1. MgF2 in P42/mnm, cleavage on the (101) plane, rutile-type structure, cut between atomic planes 1.00 Å apart, with F outermost on both sides: DFT-r2SCAN (remark: not checked against measurements) ideal work of separation to form two surfaces relaxed with (1×1) periodicity 1.83 J/m², rigid W_sep (both faces together, unrelaxed) 2.15 J/m², ideal cleavage strength (rigid separation) 17.9 GPa, displacement jump at peak traction 0.41 Å, ideal work of separation per severed bond (no relaxation) 0.85 eV